Calculated properties

HSE06 hybrid DFT run on chalcopyrite MgSiAs2 (I-42d), +1.5% biaxial strain in the (001) plane (remark: without LO-TO splitting) finished: highest-frequency Γ mode without LO–TO splitting = 401 cm⁻¹
r2SCAN meta-GGA run on BaHgSbH (P4/nmm, tetragonal) (remark: without LO-TO splitting) finished: highest-frequency Γ mode without LO–TO splitting = 708 cm⁻¹
Stillinger-Weber (force field) run on Cd4Zn2SeS3Te2 (C2, monoclinic), -4.5% biaxial strain in the (001) plane, other dimensions held (remark: without LO-TO splitting) finished: highest-frequency Γ mode without LO–TO splitting = 459 cm⁻¹
DFT (PBEsol) run on Ba2AgMg (Amm2, orthorhombic) (remark: without LO-TO splitting) finished: highest-frequency Γ mode without LO–TO splitting = 189 cm⁻¹
PET-OMat-S (machine-learned potential) run on Lu (P63/mmc), +3% biaxial strain in the (11-20) plane (remark: without LO-TO splitting) finished: highest-frequency Γ mode without LO–TO splitting = 102 cm⁻¹
HSE06 hybrid DFT run on Sr2CdAsSb (Cmc21), +0.5% biaxial strain in the (010) plane (remark: without LO-TO splitting) finished: highest-frequency Γ mode without LO–TO splitting = 164 cm⁻¹
DFT (PBEsol) run on PtCoNi2Si2 (P4mm, tetragonal) (remark: without LO-TO splitting) finished: highest-frequency Γ mode without LO–TO splitting = 488 cm⁻¹
r2SCAN meta-GGA run on Ni2B (dinickel boride) (I4/mcm, tetragonal), at 6 GPa (remark: without LO-TO splitting) finished: highest-frequency Γ mode without LO–TO splitting = 517 cm⁻¹
DFT (PBEsol) run on V4In3 (P6/mmm, hexagonal) (remark: not the ground state; doubtful: the pseudopotential, basis or grid may have caused an error; without LO-TO splitting) finished: highest-frequency Γ mode without LO–TO splitting = 369 cm⁻¹
r2SCAN meta-GGA run on Ga3BN2P2 (P3m1) (remark: without LO-TO splitting) finished: highest-frequency Γ mode without LO–TO splitting = 864 cm⁻¹
r2SCAN meta-GGA run on NbAu5 (Cmmm, orthorhombic), -2.4% uniaxial strain along [001] (remark: without LO-TO splitting) finished: highest-frequency Γ mode without LO–TO splitting = 167 cm⁻¹
PET-OMat-S (machine-learned potential) run on Ge5C3 (Cm, monoclinic) (remark: without LO-TO splitting) finished: highest-frequency Γ mode without LO–TO splitting = 925 cm⁻¹